At the HSE level, PbPd2Sc2 (space group P4/mbm) (biaxially strained by +1.5% in the (110) plane) (remark: doubtful) shows an E(ε) − E(0) of 4.065 meV atom⁻¹.
At the OFR2 level, Ag3Ni5 (space group Pmm2) shows a magnetization M of 0.31 μB/atom.
At the PBEsol+D3 level, CNH6F (space group R3m) shows an electron effective mass of 0.90 m0.
According to GGA-PBEsol, Pd3Cu5Ni (space group Imm2) has a ρ_calc of 10.36 g/cm3, a mean nearest-neighbour (NN) spacing of 2.553 Å, a lattice constant a of 3.532 Å, a lattice constant b of 8.009 Å, a length of lattice vector c of 7.887 Å and a ⟨d⟩ from the Ni site to its 12 NNs of 2.588 Å.
At the r²SCAN+rVV10 level, SnPbO3 (space group C2/m) (+1.5% (001) biaxial strain, out-of-plane dimension fixed) shows a mean nearest-neighbour (NN) spacing of 2.100 Å, a smallest first-neighbour distance of tin of 2.039 Å and a d_max from Sn to its first coordination shell of 2.179 Å.
According to HSE, InLaS2 (space group R-3m) (+3% (0001) biaxial strain, out-of-plane dimension fixed) has an electron effective mass of 0.83 m0.
At the HSE06+D3(BJ) level, C4H6N4O3S2 (space group P-1) (biaxially strained by -0.5% in the (100) plane) shows a theoretical lowest direct band-gap energy E_dir of 4.497 eV.
At the r²SCAN level, BiBaF6 (space group R-3m) (at 8 GPa) shows an average volume per atom of 14.6 Å^3/atom.
According to HSE, TlRhVLi (space group F-43m) has an enthalpy of formation of -0.13 eV atom⁻¹.
According to HSE06+D3(BJ), C18H12N2Se2 (space group P-1) (remark: doubtful: it relaxed to a cell whose proportions differ from the given one's by over 8%) has a theoretical lowest direct band-gap energy E_dir of 0.976 eV.
According to PET-OMat-S (machine-learned potential), AgNiCuAl (space group Pmmm) has an average volume per atom of 13.5 Å^3/atom.
At the rVV10 level, InSb5Te9 (space group P3m1) shows an enthalpy of formation of -0.14 eV atom⁻¹.
At the vdW-DF-C09 level, Pb2TiSnO6 (space group P4/mmm) (remark: doubtful: it includes the strain energy of another functional's geometry) shows an enthalpy of formation of -2.03 eV atom⁻¹.
According to GGA-PBEsol, BaAg2SiSe2Te2 (space group Fmm2) (+1% uniaxial strain along [001]) has an average volume per atom of 28.1 Å^3/atom.
According to PET-OMat-S (machine-learned potential), Ni3Fe3Mn2 (space group R-3m) has an average volume per atom of 10.6 Å^3/atom.
According to GGA-PBEsol, Al2Sr (space group P6/mmm) has an incompressibility of 35 GPa.